First-principles data

We ran r²SCAN on the (010) surface of AcRhSi3 (C2/m) and found that its work function is 3.78 eV.